Calculations on TiNH (F-43m) with GLLB-SC yield a theoretical minimum direct band gap of 1.545 eV. Calculations on AuBa2N (R3m, No. 160) with r²SCAN yield a theoretical bandgap of 1.0 eV. Calculations on CdZnBe2Te4 (Pm, No. 6) with r²SCAN yield a static dielectric constant κ of 10. With r²SCAN+rVV10+SOC, we obtain for Pb2CsF5 (I4/mmm, No. 139) an atomic volume of 19 Å³ per atom. Calculations on ZnCu2Au (P4/mmm, No. 123) with GGA-PBEsol yield an atomic volume of 13 Å³ per atom. Calculations on PtSrAs (P-6m2, No. 187) with OFR2 yield a mean density of states in a window of roughly ±0.2 eV centred on EF of 0.488 states/eV per atom and an average Fermi velocity of 5.945 10⁵ m/s. Calculations on CuAcF6 (C2/m, No. 12) (at 7.5 GPa) with r²SCAN+rVV10 yield a theoretical bandgap of 2.0 eV. With r²SCAN, we obtain for LuLaPS (R3m, No. 160) a resistivity–mean free path product in the basal plane of 17.64 10⁻¹⁶ Ω m² and a ρ0 × λ (∥ c) of 16.87 10⁻¹⁶ Ω m². With HSE, we obtain for MoNbSi4 (P4/mmm, No. 123) an incompressibility of 207 GPa. Calculations on TiCrSi3C5 (P3m1, No. 156) (-1% biaxial strain in the (0001) plane) with GGA-PBEsol yield a highest spin magnetic moment among all atomic sites of 1.657 Bohr magnetons, an E(ε) − E(0) of 3.078 meV/atom and an average in-plane stress (σxx + σyy)/2 (tensile > 0) of -4.560 GPa. With GGA-PBEsol, we obtain for AlZn2YMg (I-4m2, No. 119) (remark: without LO-TO splitting) a highest optical phonon frequency at Γ of 305 cm-1. With r²SCAN, we obtain for Pb3ZrSr4O12 (P-1, No. 2) (-0.8% biaxial strain in the (010) plane) a static dielectric constant κ of 21. With r²SCAN, we obtain for Cu2GeS2Se (Imm2, No. 44) (+0.5% biaxial strain in the (001) plane) a length of lattice vector a of 3.849 Å, a lattice parameter b of 11.32 Å, a c-axis lattice parameter of 5.346 Å, a D_calc of 4.888 g/cm³, an average nearest-neighbor distance ⟨dNN⟩ of 2.283 Å and a shortest Ge nearest-neighbour distance of 2.228 Å. With optB86b-vdW, we obtain for SrCuSn2Si (I4mm) a mean density of states in a window of roughly ±0.2 eV centred on EF of 0.240 states/eV per atom. Calculations on Sn2Al2Ba (I4/mmm, No. 139) with rev-vdW-DF2 yield a mean density of states in a window of roughly ±0.2 eV centred on EF of 0.317 states/eV per atom. Calculations on CaVO3 (Cmcm) with MVS yield a highest spin magnetic moment among all atomic sites of 1.017 Bohr magnetons.